Computed values

crystal, system, functional, remark, result
α-quartz SiO2(0001) with 9.7 geminal silanols per nm², "O atom (bonded to Mo) of intact adsorbed MoOCl4, coverage 0.70 per nm²", r²SCAN ΔSCF on r²SCAN+rVV10 geometries, not checked against measurements, "O 1s CLS in the initial-state approximation, relative to O bonded to Mo in isolated MoOCl4 molecules -0.17 eV"
bare α-Al2O3(0001), "O atom (bonded to H and C) of intact adsorbed EtCOOH, coverage 0.73 per nm²", r²SCAN ΔSCF on r²SCAN+rVV10 geometries, "at best metastable, as a reacted form is lower", initial-state component of the O 1s binding energy shift with respect to the substrate line 4.40 eV
SiO2/Si(001) interface at a compressive biaxial strain of 1.5%, O atom (bonded to 2 Si at 1.61 to 1.63 Å with an angle of 166°; 1.6 Å from the defect's centre; 0.4 Å into the amorphous SiO2 from the interface) at a Si dangling bond (backed by two Si and one O) (charge 0; spin moment 1 μB; 0.8 Å into the Si from the interface) in a stack, PBEsol ΔSCF on HSE06 geometries, atoms' shifts narrowly missed their lab check; one small model of the interface, "initial-state O 1s binding energy shift relative to the same atom in the defect-free structure 0.22 eV; ΔEB^final(O 1s), screening term only, vs. the same atom without the defect -0.22 eV"
F-terminated m-HfO2(-111) (18.3 F nm⁻²), "O atom (bonded to Ru; one of 3 alike) of intact adsorbed RuO4, areal coverage of 0.76 per square nanometer", r²SCAN ΔSCF on r²SCAN+rVV10 geometries, "its lab check passed, but had no case like this; the surface is metastable, as it has a lower form; a bond of the surface opens", initial-state component of the O 1s binding energy shift with respect to the substrate line 1.77 eV